Task: estimate the GGA-PBEsol result for a B_Si center in β-trisilicon tetranitride (defect charge of -1).
Answer: shortest B–N interatomic distance 1.60 Å, B–N stretching force constant for the nearest N atom 5.2 eV/Å², distance between B and its 2nd closest neighboring N atom 1.62 Å, bond-stretching force constant between boron and its 2nd closest nitrogen atom 4.6 eV/Å², d(B–N) for the 3rd–4th nearest N atoms 1.62 Å and B–N stretching force constant for the 3rd to 4th nearest N atoms 4.2 eV/Å²

Task: estimate the DD-RSH-CAM result for La on Sc's site in ScAl7N8 (space group Cm) (an ordered alloy).
Answer: shortest La–N bond length, q = +2 2.20 Å, displacement of La from the lattice site in charge state +2 0.16 Å, shortest La–N bond length, q = +1 2.22 Å and displacement of La from the lattice site in charge state +1 0.17 Å

Task: estimate the HSE06 hybrid DFT result for polar Pca2₁ ZrO₂ containing Dy on 18.8% of cation sites together with compensating O-site vacancies on 4.69% of O sites (stress-free, one Zr₂₆Dy₆O₆₁ SQS, monodomain, 1 = long axis, 3 = polarization direction with fluorite as the nonpolar reference) (remark: not checked against measurements; the polar phase is strongly distorted; a more distorted form of the stress-free polar phase is lower).
Answer: elastic stiffness constant C44 66 GPa, elastic stiffness constant C55 53 GPa and elastic stiffness constant C66 74 GPa

Q: What does RPBE on rescaled r²SCAN geometries give for Fᵢ migration in cubic AlMo₃ (space group #223) (remark: not checked against measurements)?
A: The classical energy barrier to three-dimensional migration (no ZPE) is 0.27 eV and the Em for 3D diffusion (incl. r2SCAN ZPE) is 0.25 eV.

Q: What does r²SCAN on r²SCAN+rVV10 geometries give for an O atom (in C4H10AlO4; bonded to 2 O) of the adsorbed product of the step O-AlMe(OiPr)* + O3 → O-Al(OiPr)(CH2-OOOH)* (earlier: AlMe2(OiPr) monomer binds at O-H and loses Me as CH4) on silanol-terminated SiO₂ (α-cristobalite, (101) face) with 4.9 single ≡Si–OH sites per nm² (surface coverage 0.61 nm⁻²) (remark: the product may have lower forms)?
A: The net Bader charge of the oxygen atom in the ground state is -0.03 e.

Q: What does r²SCAN-D4//ωB97X-D3(BJ) (ωB97X-V for some structures) give for the gas-phase reaction MoOF4 + SiH3OH → Mo(OSiH3)(OH)F4 (second reactant: a molecular model of a lone silanol, in its smallest model; surface modeled: silica) (remark: not checked against measurements)?
A: The ΔH‡(298 K) relative to separated reactants on the singlet surface is 61.6 kJ mol⁻¹.

Q: What does GGA-PBEsol give for wurtzite AlN with Er on 16.7% of the cation sites (stress-free, one quasi-random Al40Er8N48 cell, uniform polarization reversal through the layered hexagonal structure) (remark: the same calculation in r2SCAN+rVV10 missed its lab check; real films switch at far lower fields)?
A: The intrinsic Ec from the steepest slope of the path (forward) is 22.6 MV/cm and the intrinsic Ec from the steepest slope of the path (backward) is 22.2 MV/cm.

Task: estimate the PBEsol (partly with r²SCAN force constants) + T-matrix and Boltzmann transport result for a C_P center in zinc blende gallium monophosphide (charge state -1, free-carrier scattering neglected, defect concentration 1 × 10²⁰ cm⁻³, T = 300 K, RTA) (remark: the same calculation in r2SCAN missed its lab check on dopants that give free carriers; the defect's scattering is probably a little low).
Answer: frequency at which the cumulative κL reaches 50% of its total 1.8 THz and phonon mean free path ℓ at which the normalised accumulated κ is 50% 700 nm

Q: What does ωB97M-V//r²SCAN+rVV10 give for the etch step (*Si)3SiCl + HF(g) → (*Si)2SiClF + *SiH (HF breaking the Si-Si back bond) on Si(111) covered by 1 ML Cl (one per top Si atom) (1.15 nm² slab cell) (remark: r2SCAN+rVV10 missed its lab check on barriers; a higher saddle may lie on the way; other bonds change too)?
A: The Ea from the adsorbed state is 2.54 eV, the ETS − E_separated reactants is 2.40 eV and the reverse activation energy is 2.27 eV.

Task: estimate the transition-state theory with Eckart tunneling on CCSD(T)//ωB97X-D3(BJ) result for the reaction of PtCl₂(CO)₂ with Si₂H₆ to form Pt(SiH₃)Cl(CO)₂ and SiH₃Cl in the gas phase (remark: not checked against measurements; a far lower saddle may exist; its basis overbinds saddles with such heavy atoms, so the barrier is probably too low).
Answer: log10 rate constant (cm3 molecule-1 s-1, 100 °C, high-P limit) -31.4, log10 rate constant (cm3 molecule-1 s-1, 200 °C, high-P limit) -27.9, log10 rate constant (cm3 molecule-1 s-1, 300 °C, high-P limit) -25.5 and log10 rate constant (cm3 molecule-1 s-1, 400 °C, high-P limit) -23.9

Task: estimate the ωB97M-V/C-PCM//B3LYP-D4 result for the H₃O⁺-promoted hydrolysis of the Si–N bond of the Si3N4 model cluster Si(NH₂)₂F-NH₂ in water (associative pathway, 3 additional explicit waters, etchant concentration 1 mol/L) (remark: this method missed its lab check; the change with temperature is unreliable; ωB97M-V's Si-N barriers are far below those from measured etch rates).
Answer: base-10 logarithm of the per-bond Eyring rate in s⁻¹ at 80 °C and an etchant concentration of 1 mol L⁻¹ 5.0 and base-10 logarithm of the per-bond Eyring rate in s⁻¹ at 160 °C and an etchant concentration of 1 mol L⁻¹ 6.1

Task: estimate the r²SCAN + SOC + Boltzmann transport with a constant relaxation time result for orthorhombic AgCa (space group #63) (r2SCAN-optimized geometry with lattice parameters a < c < b) (remark: the same calculation in r2SCAN missed its lab check on Hall coefficients for a constant mean free path; a component's sign depends on the scattering that is assumed).
Answer: normal Hall coefficient at 295 K (low field along a, negative for n-type conduction) -0.825 ×10⁻¹⁰ m³/C, normal Hall coefficient at 295 K (low field along b, negative for n-type conduction) -0.536 ×10⁻¹⁰ m³/C, weak-field ordinary Hall constant at 295 K for a c-axis field (positive if hole-like) -0.851 ×10⁻¹⁰ m³/C and directionally averaged low-field Hall coefficient R0 at T = 295 K -0.737 ×10⁻¹⁰ m³/C

Task: estimate the PBEsol ΔSCF on r²SCAN geometries result for the (Hᵢ + Hᵢ) complex in rock salt magnesium monoxide (charge 0, atom: Mg with 6 O at 1.92 to 2.14 Å, 2.6 Å from the defect) (remark: such values missed their lab check, which had only other elements; the frozen core may make Mg's shifts 10 to 20% too large).
Answer: Mg 2p binding energy shift with respect to the pristine bulk -0.22 eV

Q: What does GGA-PBEsol give for anatase TiO2 with 1 Ce for Ti in 16 formula units (stress-free, space group C2) (remark: not checked against measurements)?
A: The wavenumber of the lowest-lying optic mode at the Brillouin-zone centre (48-atom cell, no LO–TO splitting) is 52 1/cm and the maximum optical phonon frequency at Γ (48-atom cell, LO–TO splitting neglected) is 818 1/cm.

Q: What does r²SCAN+rVV10 give for dual cation-doped m-Hf₀.₅Zr₀.₅O₂ (P21/c) with La on 6.25% and Sc on 6.25% of cation sites and charge-compensating vacancies on 3.12% of O sites (zero stress, one Hf₁₄Zr₁₄La₂Sc₂O₆₂ special quasirandom structure (SQS))?
A: The cell angle beta is 97.9 deg and the cell volume normalised by the number of cation sites is 35.10 Å³.

Q: What does r2SCAN meta-GGA give for interstitial As in Si2CN4 (space group Aea2)?
A: The Bader charge of the As atom in charge state +3 is 1.51 e, the Bader charge of the As atom in charge state +2 is 1.06 e, the Bader charge of the As atom in charge state +1 is 1.05 e, the Bader charge of the As atom in charge state 0 is 0.67 e, the Bader charge of the As atom in charge state -1 is 0.79 e and the Bader charge of the As atom in charge state -2 is 0.39 e.

Task: estimate the PBEsol ΔSCF on r²SCAN+rVV10 geometries result for a surface Ru atom (bonded to 2 H and 9 Ru; level with the adsorbate-free surface's top heavy atom) beside reacted H2 (split into 2 × H (on Ru)) on adsorbate-free Ru(0001) (surface coverage 0.99 nm⁻²) (remark: other products may be lower).
Answer: Ru 3d5/2 BE (vs. EF, one-point calibration to experiment) 279.73 eV and ΔEB(Ru 3d5/2) relative to the substrate line -0.26 eV

Q: What does r²SCAN with HSE06 band edges give for a Sb_B center in monoclinic Al₇BN₈ (space group #8) (ordered alloy, at the chemical-potential limit that minimizes the defect formation energy, μ_Sb = 0 eV and μ_B = -1.72 eV referenced to the elements) (remark: the host itself is unstable; the chemical potentials are unsure; not converged with the cell's size; not checked against measurements)?
A: The defect formation energy ΔHD,q (q = +2, EF = EV) is -3.34 eV, the defect formation energy ΔHD,q (q = +1, EF = EV) is -0.65 eV, the defect formation energy ΔHD,q (q = 0, EF = EV) is 2.09 eV, the defect formation energy ΔHD,q (q = -1, EF = EV) is 6.40 eV, the defect formation energy ΔHD,q (q = -2, EF = EV) is 10.43 eV and the ΔHf (EF = E_VBM + Eg/2) is 1.75 eV.

Task: estimate the RPBE result for normal Zn-O bond near the interface of a-Al₂O₃ on a-InGa₃Zn₂O₈ (0.5 Å into the amorphous InGa3Zn2O8 from interface 2, total charge 0, reaction: among the atoms of Zn-O + H2O, a step that breaks O-Al, Al-O and O-H and forms In-O, O-Al and O-H) (remark: one path at one site in one model; a more direct path may be much lower; not checked against measurements).
Answer: transition-state energy relative to the isolated neutral site and gas-phase H₂O 1.75 eV

Task: estimate the r2SCAN meta-GGA result for N on O's site in amorphous In-Ga-Zn oxide (In:Ga:Zn = 2:3:1) (at an O site originally bonded to Ga at 1.83 Å, Ga at 1.87 Å, In at 2.16 Å, Fermi level at the conduction band minimum, against ½N2 and ½O2) (remark: a learned potential made the glass; not checked against measurements, and a related check on crystals missed; a single hole may be bound too weakly; one site in one model).
Answer: energy required to form the defect in charge state 0 4.81 eV

Q: What does r2SCAN meta-GGA give for a self-supporting film (orientation (100), thickness 0.8 nm) of cubic aluminium (Al) (space group #225) (4-atomic-layer-thick film)?
A: The relaxed interlayer spacing d_1,2 (layers numbered from the top) is 2.047 Å, the relaxed interlayer spacing d_2,3 (layers numbered from the top) is 2.068 Å and the relaxed interlayer spacing d_3,4 (layers numbered from the top) is 2.047 Å.

Task: estimate the LAK on r²SCAN+rVV10 geometries result for 2H-MoSe2 (P63/mmc) with V on 2% of the Mo sites (3.2×10²⁰ cm⁻³) (bulk layered crystal, periodic array of neutral dopants, at the undoped r2SCAN+rVV10 lattice, no spin-orbit coupling) (remark: the same calculation in HSE06 missed its lab check).
Answer: hole effective mass from the plasma frequency 0.994 mₑ and unscreened plasma energy ħω_p 0.669 eV

Q: What does GGA-PBEsol give for GaN (wurtzite), Mg content 8.33% and Hf content 8.33% of cation sites ((0001)-oriented film at +2% biaxial strain, single Ga₄₀Mg₄Hf₄N₄₈ special quasirandom structure) (remark: not checked against measurements)?
A: The lattice parameter a is 3.298 Å and the unit-cell parameter c is 5.130 Å.

Task: estimate the r²SCAN+rVV10 result for atomic O adsorbed on fluorinated rutile GeO2(110), with 5.6 terminal F and 5.6 bridging F per nm² (coverage of 0.93 nm⁻²).
Answer: d_min(O_ads-Ge_surf) 1.77 Å and minimum O–O bond length, adsorbate to surface 1.44 Å

Task: estimate the HSE06 on r²SCAN geometries result for an In atom (with a share of the trapped electrons; neighbours O at 2.16, 2.18, 2.19, 2.23 and 2.65 Å; nearest metal In at 2.83 Å; 5.0 Å from the defect) at interstitial H (charge -1; as a hydroxyl; nearest metals Zn at 2.3 Å, In at 2.6 Å, In at 2.7 Å, In at 3.0 Å and In at 3.0 Å) in non-crystalline In–Ga–Zn oxide with [In]:[Ga]:[Zn] = 2:1:1 (remark: such values missed their lab check, which had only other elements; a learned potential made the glass; it may ionize in a larger cell; metals trap two of the electrons, and in HSE06 such forms are almost never as stable as charge +1; the sign means little, as η is near 1).
Answer: ¹¹⁵In NMR quadrupolar coupling parameter C_Q 229 MHz and EFG tensor asymmetry 0.92

Task: estimate the r2SCAN meta-GGA result for an O atom (bonded to 1 In, 1 Ga and 2 Zn; 3.93 Å from the defect) at interstitial H (charge -1; as H on metal; nearest metals Ga at 1.7 Å, Zn at 1.7 Å, Ga at 2.5 Å, Zn at 2.7 Å and Ga at 3.0 Å) in amorphous In-Ga-Zn oxide (In:Ga:Zn = 1:2:1) (remark: such values missed their lab check; a learned potential made the glass; usually not the lowest form at this charge; includes a lasting rearrangement of the glass).
Answer: ¹⁷O quadrupole coupling C_Q (eQV_zz/h) 3.03 MHz and EFG tensor asymmetry 0.74

Task: estimate the r2SCAN meta-GGA result for an In atom (bonded to 5 O; 3.66 Å from the defect) at an O vacancy holding one H (charge +1; as H on metal; the missing O was bonded to 1 In and 2 Ga; nearest metals Ga at 2.1 Å, In at 2.3 Å, Ga at 2.7 Å, Ga at 3.3 Å and In at 3.5 Å) in indium gallium oxide (amorphous, 3 In per 1 Ga) (remark: not checked against measurements; a learned potential made the glass; without the cell's charged background, about 0.2 eV higher per unit of positive charge; with the core hole its sign may differ).
Answer: initial-state ΔBE(In 1s) vs. the In mean in the defect-free film 0.13 eV and initial-state In 1s core-level shift (CLS) from the same atom's binding energy in the pristine structure 0.32 eV

Task: estimate the r²SCAN-D4//PBE0-D3(BJ) result for the gas-phase reaction HfEt4 + H2O → HfEt3(OH) + C2H6 (remark: not checked against measurements).
Answer: 298 K reaction enthalpy -197.3 kJ mol⁻¹

Q: What does RPBE//r²SCAN+rVV10 give for the reaction Al(acac)2* + F* + Hacac(g) → Al(acac)3* + HF(g) at a top Al atom (originally bonded to 4 F and 2 O) on amorphous AlOF (reconstructed surface, 1.39 nm² cell) (remark: not checked against measurements; a state may be metastable; crowded by its periodic images; one site of one small amorphous model)?
A: The energy change on ligand uptake is 1.57 eV.

Q: What does rev-vdW-DF2 give for the reaction C2H2* → 2 CH* on N-terminated ε-TaN(10-11) (remark: a much lower path may exist)?
A: The C–C separation in the transition state of the bond undergoing scission is 2.51 Å, the transition-state imaginary-mode wavenumber with immobile slab atoms, sign dropped is 144 1/cm, the net adsorbate charge at the transition state from Bader analysis is -0.88 e and the ΔE_ZPE‡ for the forward reaction is -0.06 eV.

Q: What does rev-vdW-DF2 give for Rh(cod)Cp adsorbed on Rh(111) precovered with 3.8 NH per nm² (1.57 nm² cell, cod: 1,5-cyclooctadiene)?
A: The maximum Rh–C bond distance in the adsorbate is 2.29 Å and the r_max(C–C), adsorbate-internal bonds is 1.54 Å.

Task: estimate the ωB97M-V/SMD//B3LYP-D4 with no outer waters result for [Ni(C₄H₂O₄)(H₂O)₅] in aqueous solution (octahedral, triplet, ligand bound by 1 carboxyl O; ligand, in any protonation state: maleate).
Answer: highest occupied molecular orbital (HOMO) energy -9.555 eV, LUMO energy (may be a diffuse state) 0.604 eV, implicit-solvent free energy of solvation -214.7 kJ mol⁻¹ and dipole moment μ 17.20 D